Calculated properties

AgIn(SO4)2 (R-3, #148) | r²SCAN | ab-plane effective electron mass 0.49 m0 | effective mass of electrons along the crystallographic c axis 0.52 m0
Cs2MgSe2 (cesium magnesium selenide) (Ibam, #72) | r2SCAN+rVV10 | effective mass of electrons along the crystallographic c axis 0.27 m0 | effective electron mass in the a direction 0.28 m0 | effective electron mass in the b direction 0.30 m0
RbCu2VS4 (rubidium copper vanadium sulfide) (Ama2, #40) | r²SCAN | effective mass of electrons along the crystallographic c axis 2.7 m0 | effective electron mass in the b direction 5.7 m0 | effective electron mass in the a direction 14 m0
BaLaCuSe3 (barium lanthanum copper selenide) (Cmcm, #63) | r2SCAN+rVV10 | effective electron mass in the a direction 0.40 m0 | effective electron mass in the b direction 0.83 m0 | effective mass of electrons along the crystallographic c axis 0.96 m0
Ra2SrPoO6 (R-3, #148) | r²SCAN | ab-plane effective electron mass 0.51 m0 | effective mass of electrons along the crystallographic c axis 0.50 m0
Cs3AuS2 (cesium gold sulfide) (R-3c, #167) | r2SCAN+rVV10 | ab-plane effective electron mass 0.89 m0 | effective mass of electrons along the crystallographic c axis 0.33 m0
layered perovskite Na2La2Ti3O10 | r²SCAN | ab-plane effective electron mass 0.44 m0
K4RuH6 (potassium ruthenium hydride) (R-3c, #167) | r²SCAN | ab-plane effective electron mass 0.63 m0 | effective mass of electrons along the crystallographic c axis 0.47 m0
Na2(OH)I (P21/m, #11) | r²SCAN | electron effective mass in a direction tilted 2 degrees from the c axis 0.33 m0 | m_e* (2° from a*) 0.34 m0 | effective electron mass in the b direction 0.39 m0
In5Cl9 (indium chloride) (R-3c, #167) | r2SCAN+rVV10 | ab-plane effective electron mass 0.65 m0 | effective mass of electrons along the crystallographic c axis 0.52 m0
TmCrO4 (thulium chromium oxide) (I4122, #98) | r2SCAN+U | ab-plane effective electron mass 6.5 m0 | effective mass of electrons along the crystallographic c axis 2.3 m0
PtSeS (P21/m, #11) | r2SCAN+rVV10 | effective electron mass in the b direction 0.27 m0 | effective mass of electrons at an angle of 4° to the crystallographic a axis 0.28 m0 | electron effective mass along a direction 4° from the reciprocal axis c* 0.33 m0
AgI4 (silver iodide) (P1, #1) | r2SCAN+rVV10 | conduction-band effective mass at 23° from [11−1] 0.26 m0 | conduction-band effective mass at 22° from [111] 3.9 m0 | conduction-band effective mass at 3° from [1−10] 6.0 m0
C2H12FN6O3P (Cm, #8) | r2SCAN+rVV10 | effective electron mass in the b direction 0.97 m0 | effective mass of electrons at an angle of 3° to the crystallographic a axis 0.98 m0 | electron effective mass along a direction 3° from the reciprocal axis c* 1.2 m0
C18H13NO (C2/c) | r2SCAN+rVV10 | effective mass of electrons along the crystallographic c axis 2.4 m0 | m_e* (⊥ bc) 2.9 m0 | effective electron mass in the b direction 5.1 m0
Ba4PtRe2O12 (barium platinum rhenium oxide) (C2/m, #12) | r²SCAN | effective electron mass in the b direction 0.98 m0 | electron effective mass in a direction tilted 6 degrees from the c axis 1.4 m0 | m_e* (6° from a*) 3.4 m0
Hg4NiF10 (C2/m) | r2SCAN+U | effective mass of electrons at an angle of 4° to the crystallographic a axis 0.37 m0 | effective electron mass in the b direction 0.42 m0 | electron effective mass along a direction 4° from the reciprocal axis c* 0.60 m0
RbLaMnWO6 (P21) | r2SCAN+U | effective electron mass in the b direction 1.1 m0 | effective electron mass in the a direction 2.8 m0 | effective mass of electrons along the crystallographic c axis 36 m0
Cs3Rb2KH6 (cesium rubidium potassium hydride) (C2/m, #12) | r2SCAN+rVV10 | conduction-band effective mass at 18° from [10−1] 0.66 m0 | electron mass transverse to that direction 0.46 m0
Ca2FeSbO6 (P21/c, #14) | r2SCAN+U | electron effective mass along a direction 10° from the reciprocal axis c* 1.6 m0 | effective electron mass in the b direction 2.3 m0 | effective mass of electrons at an angle of 10° to the crystallographic a axis 2.5 m0
C8H10N4Se2 (C2/c, #15) | r2SCAN+rVV10 | conduction-band effective mass at 11° from [101] 1.1 m0 | conduction-band effective mass at 15° from [10−1] 13 m0 | effective electron mass in the b direction 14 m0
C20H20N6O8Zn (P-1, #2) | r2SCAN+rVV10 | electron effective mass m* along a direction tilted 12° from the reciprocal axis b* 3.6 m0 | effective mass of electrons at an angle of 2° to the crystallographic a axis 11 m0
CsRbNaAs (cesium rubidium sodium arsenide) (P63mc, #186) | r2SCAN+rVV10 | ab-plane effective electron mass 0.16 m0 | effective mass of electrons along the crystallographic c axis 0.22 m0
MgMnFeO4 (magnesium manganese iron oxide) (P4122, #91) | r2SCAN+U | ab-plane effective electron mass 1.7 m0 | effective mass of electrons along the crystallographic c axis 11 m0
C7H19CoN12 (P-1, #2) | r2SCAN+rVV10 | effective mass of electrons at an angle of 19° to the crystallographic a axis 17 m0 | conduction-band effective mass at 18° from [110] 24 m0
Li2LaNpTe4 (lithium lanthanum neptunium telluride) (P2/m, #10) | r2SCAN+rVV10 | electron effective mass in a direction tilted 8 degrees from the c axis 0.40 m0 | effective electron mass in the b direction 0.49 m0 | m_e* (8° from a*) 0.50 m0
HgTe (mercuric telluride) (P3221, #154) | r2SCAN+rVV10 | ab-plane effective electron mass 0.42 m0 | effective mass of electrons along the crystallographic c axis 0.22 m0 [measured: HgTe (zincblende, F-43m): electron mass = 0.03 m_e (300 K, density-of-states), electron mass = 0.028 m_e]
TbYAg2Se4 (Cmm2) | r²SCAN | effective mass of electrons along the crystallographic c axis 0.37 m0 | effective electron mass in the a direction 0.43 m0 | effective electron mass in the b direction 0.48 m0
Cs2Zn2Si8O19 (C2, #5) | r²SCAN | effective mass of electrons at an angle of 4° to the crystallographic a axis 0.49 m0 | effective electron mass in the b direction 0.50 m0 | electron effective mass along a direction 4° from the reciprocal axis c* 0.59 m0
In2AlCrO6 (indium aluminum chromium oxide) (R3, #146) | r2SCAN+U | ab-plane effective electron mass 0.35 m0 | effective mass of electrons along the crystallographic c axis 0.37 m0
Na2Al2Sb3 (sodium aluminum antimonide) (P21/c, #14) | r2SCAN+rVV10 | effective electron mass in the b direction 0.16 m0 | effective electron mass in the a direction 0.70 m0 | effective mass of electrons along the crystallographic c axis 1.6 m0
Rb2YF5 (rubidium yttrium fluoride) (Pnma, #62) | r²SCAN | effective mass of electrons along the crystallographic c axis 0.52 m0 | effective electron mass in the a direction 0.53 m0 | effective electron mass in the b direction 0.53 m0